| crystal | space group | case | functional | remark | result |
|---|---|---|---|---|---|
| rhombohedral Rh$_{3}$Zn$_{2}$ | R-3m, rhombohedral | - | optB86b-vdW | doubtful: it includes the strain energy of another functional's geometry | ΔE$_{f}$ -0.1 eV atom⁻¹ |
| Ag2Co8Ni | C2/m | - | DFT-r2SCAN | - | electronic DOS in a window of about ±0.4 eV centered on the Fermi energy 0.737 states/eV per atom; spin polarisation in the vicinity of the Fermi level -66.27 %; highest spin magnetic moment among all atomic sites 2.054 Bohr magnetons |
| cubic Ag$_{2}$HfSeO$_{6}$ | Fm-3m, cubic | - | DFT-HSE06 | doubtful: two programs disagree under PBEsol | harmonic mean of the directional hole effective masses 1.996 m₀ |
| tetragonal TaRhPdZn | I-4m2, tetragonal | - | DFT-PBEsol | - | electronic DOS in a window of about ±0.2 eV centered on the Fermi energy 0.408 states/eV per atom; mean carrier speed at the Fermi energy 2.576 10⁵ m/s |
| In3Ga2SbAs4 | Cm | - | SCAN+rVV10 | - | average volume per atom 27 A^3/atom |
| Ti2Al3Co3 | R-3m | on the lattice of Ti2Al3Pt3 | DFT-PBEsol | doubtful: the average over energy may be far from the value at the Fermi level itself, and can even change the other way | electronic DOS in a window of about ±0.4 eV centered on the Fermi energy 0.980 states/eV per atom |
| AgCu3Ga3 | I4mm | - | DFT-PBEsol | - | ΔE$_{f}$ 0.0 eV atom⁻¹ |
| trigonal Nb$_{10}$Pb$_{7}$ | P-31m, trigonal | under biaxial strain of -2.4% in the (0001) plane | HISS | - | average volume per atom 20 A^3/atom |
| triclinic C$_{10}$H$_{6}$Br$_{2}$AuI$_{4}$N$_{2}$ | P-1, triclinic | - | r2SCAN+D3(BJ) | - | average volume per atom 18 A^3/atom |
| cubic Zr$_{3}$TiO | Pm-3m, cubic | - | MACE-MPA-0 (machine-learned potential) | - | G$_{H}$ 45.65 GPa; Hill Young's modulus E$_{H}$ 122.0 GPa; C11 166.3 GPa; C12 102.6 GPa; C44 58.08 GPa; Hill-averaged Poisson ratio 0.336 |
| hexagonal AlAuB$_{4}$ | P6/mmm, hexagonal | at 3 gigapascals | HSE12s | - | calculated E$_{gap}$ 0.0 eV |
| Sr4Ni3P | Pmm2 | - | DFT-PBEsol | without LO-TO splitting | highest optical phonon frequency at Γ 359 cm^-1 |
| SmHfSi | I4/mmm | - | WC | - | net magnetic moment μ 2.1 μB/atom |
| tetragonal Ag$_{4}$WO$_{5}$ | I4/m, tetragonal | under biaxial strain of -2% in the (001) plane | PET-OMat-S (machine-learned potential) | - | average volume per atom 14 A^3/atom |
| orthorhombic Cd$_{3}$MgS$_{2}$Te$_{2}$ | Pmm2, orthorhombic | under biaxial strain of -1.6% in the (100) plane | DFT-PBEsol | - | m$_{e}$* 0.10 m₀ |
| rhombohedral CoCuAl$_{5}$ | R3m, rhombohedral | - | DFT-r2SCAN | - | average volume per atom 14 A^3/atom |
| tetragonal Fe$_{3}$N$_{2}$ | I4/mmm, tetragonal | spin polarization neglected | RPA@PBEsol | doubtful: it includes the strain energy of another functional's geometry | ΔE relative to the FM-initialized calculation 292.4 meV per Fe atom |
| LaLu2Co2B2O3 | I4/mmm | - | DFT-PBEsol | - | average volume per atom 12 A^3/atom |
| Ga4B3As7 | R3m | -2% biaxial strain in the (0001) plane | DFT-PBEsol | - | strain-induced change in total energy 9.447 meV/atom; avg. in-plane stress (+ = tension) -4.171 GPa |
| orthorhombic Ti$_{2}$S$_{2}$TeSe | Pmc2$_{1}$, orthorhombic | - | HSE06+D3(BJ) | - | calculated E$_{gap}$ 0.0 eV |
| monoclinic VTe$_{3}$ | P2$_{1}$/m, monoclinic | - | MS-PBEl | - | electronic DOS in a window of about ±0.2 eV centered on the Fermi energy 0.494 states/eV per atom; spin polarisation in the vicinity of the Fermi level 22.50 %; highest spin magnetic moment among all atomic sites 1.126 Bohr magnetons |
| hexagonal In$_{2}$TeSe | P-6m2, hexagonal | - | r2SCAN+D3(BJ) | - | ΔE$_{f}$ -0.5 eV atom⁻¹ |
| rhombohedral W$_{2}$TiTa$_{2}$C$_{5}$ | R3m, rhombohedral | - | SevenNet-l3i5 (machine-learned potential) | - | ΔE$_{f}$ -0.4 eV atom⁻¹ |
| orthorhombic MgB$_{4}$ | Pnma, orthorhombic | under biaxial strain of +2.4% in the (001) plane | DFT-r2SCAN | - | harmonic mean of the directional hole effective masses 0.157 m₀; strain-induced change in total energy 9.563 meV/atom; avg. in-plane stress (+ = tension) 7.206 GPa |